First-principles data

Formula & System & Functional & Remark & B-Cl bond length (min) [Å] & Maximum B–Cl bond length [Å] & B–O(surf) bond length [Å] & Height along the surface normal, measured from the adsorbate-free slab's topmost heavy atom [Å] \\
\hline
amorphous SiO$_{2}$ after drying, with 1.4 free OH/nm² and exposed, strained Si centers & B atom (in BCl2; bonded to 2 Cl, and to O of the surface) of reacted BCl3 (split into BCl2 (on O) and Cl (on Si)), θ = 0.69 nm⁻² & r²SCAN+rVV10 & one small patch, and a learned potential made the glass; the surface is metastable, as it has a lower form; other products may be lower & 1.75 & 1.77 & 1.33 & 0.1 \\